DFT results

Calculations on Ca3 Cu4 Ti3 (Pmma, #51) with DFT-r2SCAN yield a calculated band gap of 0.0 eV.

With r²SCAN+rVV10, we obtain for N1 O5 P1 (P21, #4) a calculated band gap of 2.8 eV.

With DFT-HSE06, we obtain for ZnO (I4/mcm) a calculated band gap of 2.5 eV. When ZnO (hexagonal) is measured, the band gap is 3.3 eV (298 K, direct, approximate).

With r²SCANh, we obtain for Ca3MgSe4 (Pm-3m) a calculated band gap of 2.4 eV.